We ran r2SCAN+rVV10//rev-vdW-DF2 on the reaction Al(dmap)* → Al* + dmap* on Al-terminated Ni2Al3(10-11) (dmap: 1-dimethylamino-2-propoxide) (remark: this method puts whole depositions too far uphill) and found that its reaction energy (each species adsorbed separately) is -0.38 eV. When the reaction cyclo[C(CF3)CHC(CF3)OSiO]* → SiOC(CF3)(CHC(CF3)(O))* on Ir(111) is calculated with optB88-vdW//rev-vdW-DF2 (remark: not checked against measurements), the reaction energy (each species adsorbed separately) is 0.34 eV. When CH3* + SiCl* formation from SiClCH3* on the (210) plane of HfSi with a terminating Si layer (unit cell edges b < c < a) is calculated with r2SCAN+rVV10//rev-vdW-DF2 (remark: not checked against measurements), the reaction energy (each species adsorbed separately) is 0.89 eV. We ran rev-vdW-DF2 on the reaction Si2H6* + I* → SiH3SiH2* + HI* on Si/Ti-terminated Ti5Si3(0001) (remark: not checked against measurements; the program warned about an electronic state) and found that its reaction energy (each species adsorbed separately) is 2.01 eV. We ran PBE0-D3(BJ) on r2SCAN+rVV10 geometries on the reaction Si-O + NH3 → Si-NH2 + H-O of one molecule with one Si-O bond in Si44O66 model of amorphous SiOₓ with x = 1.5 (attack at the Si of one SiO4 unit, 1.63 Å bond taken as typical, leaving O shared by 2 Si with a bridging angle of 156°) (remark: the same calculation in r2SCAN+rVV10 missed its lab check on reaction energies; the glass is a bond-switching model) and found that its reaction energy (from the free gas and the empty glass, negative if favourable) is 0.99 eV. We ran optB88-vdW//rev-vdW-DF2 on the reaction SiHF2* → SiF2* + H* on Pt(111) (remark: not checked against measurements) and found that its reaction energy (each species adsorbed separately) is -0.90 eV. When the surface dissociation step CHCHNH2* + * → CHCHNH* + H* on Co/Si-terminated CoSi2(110) is calculated with r2SCAN+rVV10//rev-vdW-DF2 (remark: not checked against measurements), the reaction energy (each species adsorbed separately) is -0.65 eV. When the reaction Si-O + H2S → Si-SH + H-O of one molecule with one Si-O bond in HfSiO4 glass (one site chosen for a low-lying TS, d(Si–O) = 1.6 Å, ∠Si–O–Si = 130°, 4 O on the attacked Si, 2 Si on the leaving O) is calculated with rev-vdW-DF2 on r2SCAN+rVV10 geometries (remark: the same calculation in r2SCAN+rVV10 missed its lab check on reaction energies; a learned potential made the glass; the search is unsure in glasses with a metal; the molecule splits at another bond first; the attacked bond doesn't fully break), the reaction energy (from the free gas and the empty glass, negative if favourable) is -0.11 eV. We ran RPBE//rev-vdW-DF2 on the surface reaction HCOOH(ads) → HCO(ads) + OH(ads) on PF3-covered Ru(0001) (2.9 PF3 per nm²) (cell cross-section 1.02 nm^2) (remark: not checked against measurements) and found that its reaction energy (each species adsorbed separately) is 0.09 eV. When the etch step (*Si)SiH3 → *SiH + SiH2(g) (SiH2 leaving; once the site has reacted with 2 H2) on Si(110), with one H on each top Si atom (1.25 nm² cell) is calculated with rev-vdW-DF2//r2SCAN+rVV10 (remark: r2SCAN+rVV10 missed its lab check on desorption; may include the relief of strain in an etched pit), the reaction energy (to the separated products) is 1.90 eV. We ran optB88-vdW//rev-vdW-DF2 on adsorbed H2 reacting with adsorbed Cl to give adsorbed HCl plus adsorbed H on the Al/Ir-terminated (110) surface of IrAl precovered with 7.8 Cl per nm² (cell cross-section 1.02 nm^2) (remark: not checked against measurements; the layer rearranges into a higher form than its reference, and a lower one may exist) and found that its reaction energy (each species adsorbed separately) is -0.42 eV. We ran r2SCAN+rVV10//rev-vdW-DF2 on the reaction Cu(cyclo[CCHCHCHCH])(P(CH3)3)* → Cu(P(CH3)3)* + cyclo[CCHCHCHCH]* on Al-terminated θ-CuAl2(001) (remark: this method puts whole depositions too far uphill) and found that its reaction energy (each species adsorbed separately) is -0.88 eV. When the splitting of SiH3N(CH3)2* into N(CH3)2* and SiH3* on the (010) face of NiSi terminated by nickel and silicon (b the shortest axis, c the longest) is calculated with RPBE//rev-vdW-DF2 (remark: not checked against measurements; a pose with a barely broken bond is lower), the reaction energy (each species adsorbed separately) is -0.17 eV. We ran RPBE//rev-vdW-DF2 on the reaction Rh(acac)2* + H* → Rh(acac)* + Hacac* on Rh(100) (Hacac: acetylacetone (enol), acac: acetylacetonate) (remark: this method puts whole depositions too far uphill) and found that its reaction energy (each species adsorbed separately) is -0.42 eV. When the reaction SiH2Cl2(g) → SiH2Cl* + Cl* (dissociative adsorption; SiH2Cl goes to the Al rest atom and Cl to the Al adatom) at an adatom and the nearest rest atom (bare Al and bare Al) on bare AlN(0001) with a (2×2) Al adatom reconstruction (slab area 1.00 nm² per cell) is calculated with rev-vdW-DF2//r2SCAN+rVV10 (remark: not checked against measurements; other bonds change too; the product isn't quite the equation's), the reaction energy (from the separated reactants to the product) is -3.40 eV. When SiH2I2* dissociation to SiH2I* + I* over I-precovered (5.6 nm⁻²), Si-terminated tetragonal WSi2(112) (cell cross-section 1.24 nm^2) is calculated with optB88-vdW//rev-vdW-DF2 (remark: not checked against measurements; the surface itself rearranges; the layer rearranges into a higher form than its reference, and a lower one may exist; an adsorbed state may be short-lived; the layer has a lower arrangement that the search missed; may include a further rebuilding of the surface), the reaction energy (each species adsorbed separately) is 0.66 eV. When the etch step O2(g) → 2 O (each on 3 Ta) (O2 breaking its O-O bond) on clean tantalum-terminated θ-TaN(0001) surface (0.89 nm^2 surface supercell) is calculated with RPBE//r2SCAN+rVV10 (remark: not checked against measurements; its electronic state is in doubt; the surface is metastable, as it has a lower form), the reaction energy (from the separated reactants to the product) is -9.92 eV. We ran PBE0-D3(BJ) on r2SCAN+rVV10 geometries on the reaction Hf-O + NH3 → Hf-NH2 + H-O of one molecule with one Hf-O bond in Hf2Si2O5N2 glass (for cleavage of one typical 2.03 Å bond between the attacked Hf center with 5 O and 1 N ligands and a leaving O shared by 1 Si and 2 Hf at 84 and 131 degrees to that bond) (remark: the same calculation in r2SCAN+rVV10 missed its lab check on reaction energies; a learned potential made the glass; other bonds change too; the search is unsure in glasses with a metal; the attacked bond doesn't fully break) and found that its reaction energy (from the free gas and the empty glass, negative if favourable) is 1.31 eV. We ran optB88-vdW//rev-vdW-DF2 on the reaction Hf(MeCp)2* → Hf(cyclo[C(CH2)CHCHCHCH])(MeCp)* + H* on Hf/N-terminated HfN(100) (remark: this method puts whole depositions too far uphill; an adsorbate's ring lies on the surface, and has nearly left its metal) and found that its reaction energy (each species adsorbed separately) is -1.04 eV. We ran RPBE//rev-vdW-DF2 on the reaction Al(CH3)2Cl2* → Al(CH3)Cl2* + CH3* on Al-terminated NiAl(100) (remark: this method puts whole depositions too far uphill) and found that its reaction energy (each species adsorbed separately) is -0.89 eV. We ran ωB97M-V//r2SCAN+rVV10 on the ligand transfer Cl* + Hdmae → dmae* + HCl (dmae = 2-dimethylaminoethoxide), which hands dmae to a top Ni atom (originally bonded to 5 Cl) on NiCl2(10-14) (1.44 nm² cell) (remark: not checked against measurements; the product has a lower form) and found that its reaction energy (from the separated reactants to the separated products) is -0.46 eV and its desorption energy of the gaseous product is 0.33 eV. When BH3* → BH2* + H* on Mo(321) precovered with 7.2 Cl/nm² (cell cross-section 1.11 nm^2) is calculated with RPBE//rev-vdW-DF2 (remark: not checked against measurements; the layer rearranges into a higher form than its reference, and a lower one may exist), the reaction energy (each species adsorbed separately) is -0.38 eV. We ran optB88-vdW//rev-vdW-DF2 on the reaction MoF5* + H* → MoF4* + HF* on Mo/Si-terminated tetragonal MoSi2(110) (remark: this method puts whole depositions too far uphill) and found that its reaction energy (each species adsorbed separately) is 0.37 eV. When the reaction N-H* + Sn(NMe2)4 → N-Sn(NMe2)3* + HNMe2 (first ligand exchange) on TiN(111), with a full layer of NH in the places of the next N (0.93 nm² cell) is calculated with RPBE//r2SCAN+rVV10 (remark: not checked against measurements), the reaction energy (from the separated reactants to the separated products) is 0.52 eV, the reaction energy (from the separated reactants to the adsorbed products, before desorption) is 1.01 eV and the desorption energy of the gaseous product is -0.49 eV.